First-principles data

1. c-boron nitride, boron-site chromium (Cr_B), charge -1, spin 2, about Cs symmetry, nucleus: B with 4 N at 1.51 to 1.58 Å, 2.61 Å from the atom with the most spin, mean of 2 alike: hybrid DFT (HSE06) nuclear quadrupole coupling constant of ¹¹B -0.48 MHz, EFG asymmetry (V_xx − V_yy)/V_zz 0.47, atomic spin population (Voronoi partitioning) 0.023 electrons, atomic s spin population ρ_s (PAW sphere) 0.003 electrons, p-orbital spin population in the atom's PAW sphere 0.007 electrons
2. (101)-oriented α-cristobalite SiO2 with a single-silanol surface concentration of 4.9 × 10¹⁴ cm⁻², Cl atom (in C2H7Cl2HfN2; bonded to Hf; accepting an H bond from O; one of 2 alike) of the adsorbed product of the step O-HfCl3* + Me2NNH2 → O-HfCl2(NHNMe2)* + HCl (earlier: HfCl4 binds at O-H and loses Cl as HCl), adsorption density 0.61 nm⁻²: HSE06 ΔSCF on r2SCAN+rVV10 geometries (remark: its lab check passed, but had no case like this; the product may have lower forms) Cl 2p3/2 BE (vs. E_vac of the adsorbate-free surface, one-point calibration to experiment) 204.60 eV
3. Sb substituted at the Ta position in non-crystalline Ru50Ta50, arithmetic mean over sites: RPBE on r2SCAN geometries (remark: not checked against measurements; a learned potential made the glass; only 1 site gave a value; sites were chosen for an easy hop of the host's atom) attractive interaction energy with a neighbouring Ta vacancy (negative if repulsive) 0.35 eV
4. a-InZnO (In:Zn = 5:1), In atom (bonded to 5 O; 3.39 Å from the defect) at an O vacancy holding one H (charge +1; as H on metal; the missing O was bonded to 3 In and 1 Zn; nearest metals In at 2.1 Å, In at 2.2 Å, In at 2.6 Å, Zn at 3.3 Å and In at 3.4 Å): HSE06 on r2SCAN geometries (remark: such values missed their lab check, which had only other elements; a learned potential made the glass) nuclear quadrupole interaction constant C_Q(¹¹⁵In) 280 MHz
5. monoclinic HfO2 (space group P21/c), Sc on Hf's site next to W on Hf's site, charge 0, spin 1/2, about C1 symmetry, nucleus: O with 1 W at 2.13 Å and 3 Hf at 2.17 to 2.28 Å, 2.13 Å from the atom with the most spin: PBEsol on HSE06 geometries a_iso(¹⁷O) 0.43 MHz, electron–nuclear dipolar coupling constant T for ¹⁷O (A∥ = A_iso + 2T) -5.10 MHz, oxygen-17 quadrupole coupling constant (QCC) -2.23 MHz, atomic spin population (Voronoi partitioning) 0.044 electrons
6. amorphous multicomponent oxide with In, Ga and Zn cations in a mole ratio of 5:1:6, O atom (neighbours Zn at 1.95 Å (which has 4 O), Zn at 1.98 Å (4 O), In at 2.13 Å (5 O), Zn at 2.21 Å (4 O); 2.35 Å from the defect) at an O vacancy (charge +2; the missing O was bonded to 2 In and 2 Zn; nearest metals In at 2.2 Å, Zn at 2.5 Å, Zn at 2.5 Å, Zn at 2.9 Å and Zn at 3.2 Å): HSE06 on r2SCAN geometries (remark: such values missed their lab check; a learned potential made the glass; includes a lasting rearrangement of the glass) ¹⁷O quadrupolar coupling constant C_Q 2.22 MHz, electric-field-gradient (EFG) asymmetry η 0.65
7. polar orthorhombic Hf0.5Zr0.5O2 doped with 3.12% Sr (cation-site basis) with both compensating (1.56%) and uncompensated (3.12%) vacancies on the O sites, at zero stress, single quasirandom Zr16Hf15SrO61 supercell without domain walls, tensor axes: 1 long axis, 3 along P (P = 0 in fluorite): DFT-LDA (remark: not checked against measurements) elastic constant C11 382 GPa, elastic constant C22 379 GPa, elastic constant C33 361 GPa, elastic constant C23 133 GPa, elastic constant C13 132 GPa, elastic constant C12 160 GPa
8. SiHCl3* → SiHCl2* + Cl* on a NiSi(111) slab (Ni/Si-terminated) with a preadsorbed Cp coverage of 1.9 nm⁻², cell cross-section 1.54 nm^2: RPBE//rev-vdW-DF2 (remark: the surface itself rearranges; the layer rearranges into a higher form than its reference, and a lower one may exist; a lower path, on which other bonds change too, may exist; the saddle is mainly another motion than the bond's breaking) transition-state energy relative to the separately adsorbed products 2.81 eV, E_TS − E(gas-phase reactant) 1.69 eV
9. ZnTe (space group F-43m), C on Te's site, charge -2: DFT (r2SCAN) isotropic on-site force constant of C 15.0 eV/Å²
10. single Pt adatom on single-layer MoS2 with its in-plane lattice constant expanded by 1.5% in both directions: transition-state theory on rev-vdW-DF2 with r2SCAN+rVV10's prefactor (remark: the same calculation in r2SCAN+rVV10 missed its lab check on barriers) jump rate per path along the easiest diffusion direction at 25 °C 69 s⁻¹, jump rate per path along the easiest diffusion direction at 100 °C 9400 s⁻¹, jump rate per path along the easiest diffusion direction at 250 °C 2.6e+06 s⁻¹, jump rate per path along the easiest diffusion direction at 400 °C 5.7e+07 s⁻¹
11. Ti5Si3 (space group P63/mcm), In on Si's site: optB86b-vdW on r2SCAN geometries (remark: not checked against measurements) In impurity formation energy, referenced to bulk In and bulk Si 2.28 eV
12. ZrO2(-111) (monoclinic, clean surface), surface O atom (bonded to Zr, and to Si of the adsorbate; 0.7 Å above the adsorbate-free surface's top heavy atom) beside the adsorbed product of the step SiCl3* → SiCl2* + Cl* (earlier: Si2Cl6 dissociates at its bond to SiCl3; SiCl3 = trichlorosilyl), adsorption density 0.75 nm⁻²: PBEsol ΔSCF on r2SCAN+rVV10 geometries (remark: its lab check passed, but had no case like this; the product may have lower forms) O 1s BE (vs. E_vac of the adsorbate-free surface, one-point calibration to experiment) 535.46 eV, O 1s chemical shift referenced to the substrate's own O 1s line 0.12 eV
13. RuSi (space group Pm-3m), dissolved Co, rich limits set by the pure elements or spontaneous vacancies, ignoring other compounds: PBEsol on r2SCAN geometries (remark: not checked against measurements; a structure wasn't relaxed in its final electronic state) Q_int (equilibrium, Ru-rich, from the most stable site) 5.49 eV, Q_int (equilibrium, Si-rich, from the most stable site) 6.41 eV
14. HZO (space group Pc, no. 7), fluorine-strontium pair (F_O–Sr_Hf), polar orthorhombic phase, Hf and Zr in alternate (001) planes, charge 0, spin 1/2, on the O site with 2 Hf and 1 Zr at a mean 2.11 Å, about C1 symmetry, nucleus: O with 1 Hf at 2.01 Å, 1 Zr at 2.14 Å, 1 O at 2.26 Å and 1 Sr at 2.52 Å, 2.26 Å from the atom with the most spin: hybrid DFT (HSE06) (remark: this charge is never the stable one; the defect's images may have set the spin's place) ¹⁷O principal hyperfine coupling constant (smallest in magnitude) 22.6 MHz, intermediate-magnitude principal value of the ¹⁷O hyperfine tensor 24.0 MHz, ¹⁷O HFC principal value A_ii (greatest in magnitude) -196 MHz, core contribution to the ¹⁷O Fermi contact term 63.1 MHz
15. Mg-on-Ga substitutional defect near the amorphous Al2O3/amorphous InGa3Zn2O8 heterointerface, at a depth of 0.3 Å in amorphous InGa3Zn2O8 from interface 1, 4-fold coordinated by O: hybrid DFT (HSE06) (remark: one site in one model) net magnetic moment (spin only) in charge state 0 1 μ_B, d(Mg–O), shortest bond of the Mg atom, q = 0 1.970 Å, IAO partial charge on Mg (charge state 0) 1.67 e, largest local magnetic moment by Hirshfeld analysis, on O, charge state 0 0.86 μ_B
16. (110) ZnF2, ligand transfer F* + AlCl(CH3)2 → CH3* + AlFCl(CH3), which hands CH3 to a top Zn atom (originally bonded to 5 F), 1.65 nm^2 surface supercell: r2SCAN+rVV10 (remark: not checked against measurements) energy of the lowest-energy bound state located relative to the separated reactants -2.69 eV, reaction energy from the most strongly bound state found to the separated products 3.01 eV
17. β-silicon nitride, magnesium-silicon pair (Mg_Si–Si_N), most stable geometry for each charge state: DD-r2SCAN (remark: the supercell may bias an open shell's anisotropy; not checked against measurements) biaxial strain coefficient of the formation energy, (001) plane, tensile strain positive, charge state q = 0 -364 meV/%, lowest slope of formation energy vs. tensile strain among defect orientations, uniaxial stress along [100], charge 0 -178 meV/%, dE_f/dε for uniaxial stress ∥ [100] (ε > 0 in tension, q = 0, max. over orientations) -65 meV/%
18. Si(110) surface with each topmost Si atom bonded to one H atom, etch step (*Si)(*SiH)2SiCl + HF(g) → (*Si)(*SiH)SiClF + *SiH2 (HF breaking the Si-Si chain bond), supercell cross-section 1.25 nm²: HSE06-D3(BJ)//r2SCAN+rVV10 (remark: r2SCAN+rVV10 missed its lab check on barriers) activation energy E_a with respect to the adsorbed reactant state 2.32 eV, ΔE_TS vs. isolated reactants 2.11 eV, E_a (reverse) 1.76 eV
19. beta-gallium oxide, zirconium-oxygen pair (Zr_Ga–O_i), charge +1, on the Ga site with 6 O at 1.94 to 2.07 Å and the O site with 3 Ga at 1.84 to 1.94 Å, atom: Zr with 7 O at 2.04 to 2.21 Å, part of the defect: PBEsol ΔSCF on r2SCAN geometries (remark: such values missed their lab check, which had only other elements) Zr 3d core-level shift with respect to Zr_Ga in the +1 charge state -0.10 eV
20. amorphous multicomponent oxide with In, Ga and Zn cations in a mole ratio of 2:1:2, In atom (bonded to 5 O at 2.08 to 2.57 Å), melt-quench model no. 6, without defects: LAK on r2SCAN geometries (remark: such values missed their lab check, which had only other elements; a learned potential made the glass; the sign means little, as η is near 1) nuclear quadrupole interaction constant C_Q(¹¹⁵In) 247 MHz
21. zircon-type ZrSiO4, zirconium vacancy (V_Zr), net spin moment: 0 μB for charge -2, 1 μB for charge -3: DFT (r2SCAN) (remark: one charge is never the lowest (negative U)) configuration-coordinate difference ΔQ between the q = -2 and q = -3 equilibrium geometries 6.39 amu^½ Å, maximum displacement of any atom between the q = -2 and q = -3 geometries 0.94 Å
22. the reaction Rh(C2H4)2(Cp)* + H* → Rh(C2H4)2* + CpH* on Rh(111) precovered with 12.7 H per nm², 1.57 nm² cell: r2SCAN+rVV10//rev-vdW-DF2 (remark: the same calculation in rev-vdW-DF2 missed its lab check on clean surfaces' barriers; the barrier may be too high, as the path starts above the reactants' lowest state; the energy of spin polarization is rev-vdW-DF2's; only an estimate, as no saddle converged; the slab's lower magnetic state isn't used; the clean surface's cell may differ in width; the clean surface's value is doubtful) ΔE_TS relative to the clean surface (gas-phase reference for both) 1.63 eV
23. gas-phase reaction Cr(iPr-amd)3 → Cr(iPr-amd)2 + iPr-amd, iPr-amd: N,N'-diisopropylacetamidinato: a collision-limit estimate on ωB97M-V//PBE0-D3(BJ) (remark: not checked against measurements) upper limit of log10 k∞ (k∞ in s⁻¹) at 400 °C -0.4
24. CdTe (F-43m) with Al on 6.25% of the Cd sites (9.0×10²⁰ cm⁻³), periodic array of neutral dopants, at the undoped r2SCAN+rVV10 lattice, no spin-orbit coupling: TASK on r2SCAN geometries (remark: not checked against measurements) M_rms·V_cell for dopant scattering of electrons (q = 0.96 Å⁻¹, states 1.06 eV from E_c) 7 eV Å³